amorphous Al2O3 with 7.2 OH per nm², reaction O-H* + MoF6 → O-MoF5* + HF at a full inhibitor layer of acetic acid (bound by AcOH + OH* → C2H3O2* + H2O; 5.4 per nm²), 1.11 nm² cell, gas at 10 Pa; transition-state theory on HSE06-D3(BJ)//r²SCAN+rVV10 (remark: not checked against measurements; from a constrained structure, not a true saddle; one patch of a glass that a learned potential made; the constraint may raise the top; the inhibitors move aside, over an unknown barrier; the reference layer relaxed to a lower form; the slab has a lower form; the true top may be higher; with estimated vibrations); log10 of the site-normalised net rate (s⁻¹) at 250 °C, parallel reactions not considered: -27.8; log10 of the site-normalised net rate (s⁻¹) at 400 °C, parallel reactions not considered: -21.8; log10 of the site-normalised net rate (s⁻¹) at 550 °C, parallel reactions not considered: -17.9
clean Cu(111), reaction [C6H6N]* + Ir(MeCp)(chd) → MeCp* + [C6H6N]Ir(chd) (Ir(MeCp)(chd) = (1,3-cyclohexadiene)(methylcyclopentadienyl)iridium) at a full inhibitor layer of aniline (bound by aniline → C6H6N* + ½ H2; 5.4 per nm²), 1.48 nm² surface unit cell, gas-phase pressure of 10 Pa; transition-state theory on optB88-vdW//r²SCAN+rVV10 (remark: not checked against measurements; a surface atom is drawn up, over an unknown barrier; an inhibitor lifts off the surface, over an unknown barrier; from a constrained structure, not a true saddle; the final products' energy is unknown; with estimated vibrations); log10 of the site-normalised net rate (s⁻¹) at 150 °C, parallel reactions not considered: -30.2; log10 of the site-normalised net rate (s⁻¹) at 250 °C, parallel reactions not considered: -24.5; log10 of the site-normalised net rate (s⁻¹) at 350 °C, parallel reactions not considered: -20.7